Computed values

Formula; Symmetry; System; Method; Remark; Result
Ba-Ga compound Ba3Ga2; P4/mbm; neutral barium-site vacancy (15-fold site), in the barium-rich limit, using a cell of 40 atoms; DFT (PBEsol); -; formation enthalpy 1.72 eV
HfSeTe; Cm; neutral hafnium-site vacancy (next to 4 Se and 2 Te), 27-atom supercell, referenced to the pure elements; rVV10; -; formation enthalpy 4.86 eV
Mg5Se4Te; I-4m2; -; PET-MAD-S 1.6 (machine-learned potential); -; lowest q = 0 optical phonon frequency ν_opt (minus sign if imaginary) 49.07 cm^-1
La-Au-Cu compound La2AuCu; -; (110) slab, approximately 8 Å thick, indexed in the ordered unit cell, with Hg on the outermost Au sites; r2SCAN meta-GGA; -; electronic density of states near the Fermi level (within about 0.2 eV) 0.793 states/eV per atom
Cu-In compound CuIn; C2/m; mercury on the indium site (next to 6 Cu and 6 In), 1-in-15 replacement; HSE06 hybrid DFT; -; electronic density of states near the Fermi level (within about 0.4 eV) 0.198 states/eV per atom
Rb5AgAs2 (rubidium silver arsenide); R-3m; tin on the arsenic site, 1-in-8 replacement; r²SCAN+D3(BJ); -; "total spin moment per cell 1 μB; maximum spin magnetic moment on a single atom 0.208 μB"
WC-type MoC; -; silver on the molybdenum site, 1-in-18 replacement; DFT (PBEsol); -; electronic density of states near the Fermi level (within about 0.4 eV) 0.298 states/eV per atom
NdBr3; Cmcm; sheet, 2 layers; HSE06+D3(BJ); -; computed energy gap 2.71 eV
Sr-Au-Ag-Zn compound Sr2Au4AgZn3; C222; nickel on the zinc site (5-fold site), 1-in-9 replacement; HSE06 hybrid DFT; -; electronic density of states near the Fermi level (within about 0.4 eV) 0.344 states/eV per atom
In4Ga2PAs5; Pmm2; antimony on the arsenic site (site 3 of 5), 1-in-10 replacement; DFT-LDA; doubtful: it includes the strain energy of another functional's geometry; energy of substitution 0.50 eV
Zr3Pt2AuAl3; P-62m; (10-10) surface, 17.7 Å film; PET-MAD-S 1.6 (machine-learned potential); -; specific surface energy 2.11 J m-2
Ag3BrI2; Imm2; (010) facet, film thickness 13.5 Å; TASK; -; computed energy gap 2.73 eV
BiSb2GaTe6; Cm; sheet, 2 layers; r²SCAN+D3(BJ); -; electron affinity 4.41 eV
Y2S2Se; Immm; (100) facet, film thickness 12.0 Å; DFT (PBEsol); -; electron affinity 3.33 eV
Fe6Al2B; P-62m; neutral N interstitial, 27-atom cell, from the pure elements; vdW-DF2; doubtful: it includes the strain energy of another functional's geometry; formation enthalpy 1.21 eV
Hg3Zn5FeSe9; P3; far pair; r2SCAN meta-GGA; doubtful: the moment doesn't fit the electron count, so bands are partly filled on this k-mesh; "computed largest gap near EF 0.266 eV; computed ε(lowest unoccupied) − ε(highest occupied) 0.000 eV"
Zn-Sn compound ZnSn2; I4/mcm; gallium on the zinc site, 1-in-8 replacement; r2SCAN meta-GGA; -; "unit-cell edge length a 7.459 angstrom; lattice constant c 5.041 angstrom; mean distance between the dopant and its 2 nearest neighbours 2.511 angstrom; volume change per atom 0.906 %"
ScAl4N5 (scandium aluminum nitride); Cm; neutral aluminum-site vacancy (site 1 of 4), supercell size: 50 atoms; HSE06 hybrid DFT; -; "computed ε(lowest unoccupied) − ε(highest occupied) 1.529 eV; total spin moment per cell 3 μB; maximum spin magnetic moment on a single atom 0.641 μB"
Ca2AuCu; P4/mmm; neutral Au vacancy, 32-atom cell; HSE06 hybrid DFT; -; electronic density of states near the Fermi level (within about 0.4 eV) 0.569 states/eV per atom
Co3Zn; P-6m2; (11-20) surface, 6.3 Å film; PBEsol+DMFT; -; "long-time d-shell moment in the paramagnet (maximum over sites) 1.478 μB; maximum short-time (τ = 0) d-shell moment 1.831 μB; m*/m_band 3.702"
Co-Pt-Ni compound Co2PtNi2; -; (001) slab, thickness ≈ 8 Å, indexed as {110} in the underlying tetragonal cell, Fe substituted for the outermost Co; HISS; -; computed energy gap 0.00 eV
Mg-Zn compound Mg7Zn; P-6m2; neutral zinc-on-magnesium antisite (site 1 of 3), supercell size: 48 atoms; r2SCAN meta-GGA; doubtful; electronic density of states near the Fermi level (within about 0.4 eV) 0.305 states/eV per atom
CaCr2Se4 (calcium chromium selenide); P2/m; neutral hydrogen interstitial, supercell size: 28 atoms; PBEsol+DMFT; -; "long-time d-shell moment in the paramagnet (maximum over sites) 3.860 μB; maximum short-time (τ = 0) d-shell moment 3.982 μB"
Ti4GaC2S; P-6m2; Zn substituting for Ga, 1 in 4; HSE06 hybrid DFT; -; energy of substitution 0.95 eV
Co-Pt-Ni-Al compound CoPtNi3Al3; P4mm; (110) facet, film thickness 8.0 Å; PET-OMat-S (machine-learned potential); -; specific surface energy 1.76 J m-2
W3VS6Se2; Imm2; arsenic on the sulfur site (next to 3 W), 1-in-12 replacement; r²SCAN+D3(BJ); -; electronic density of states near the Fermi level (within about 0.4 eV) 0.442 states/eV per atom
V2WFe; Fm-3m; (110) surface, 4.2 Å film; DFT (PBEsol); -; specific surface energy 3.04 J m-2
Cs2AgIrCl6 (cesium silver iridium chloride); Fm-3m; -; optB88-vdW; -; electron band mass 0.38 m_e
Ru2IrO6; P-3m1; (10-11) surface, 11.2 Å film; HSE06 hybrid DFT; -; ionization energy 6.64 eV
Rb2CaZnF6 (rubidium calcium zinc fluoride); Fm-3m; neutral fluorine-site vacancy, supercell size: 40 atoms; HSE06 hybrid DFT; -; "computed largest gap near EF 5.075 eV; computed ε(lowest unoccupied) − ε(highest occupied) 1.598 eV; total spin moment per cell 1 μB; maximum spin magnetic moment on a single atom 0.113 μB"
CsFeF4 (cesium iron fluoride); P4/nmm; -; HSE06 hybrid DFT; "not the ground state; doubtful: it includes the strain energy of another functional's geometry"; formation energy per atom -2.79 eV/atom
Ti-Ag compound Ti2Ag; I4/mmm; -; HSE06 hybrid DFT; -; electronic density of states near the Fermi level (within about 0.4 eV) 0.438 states/eV per atom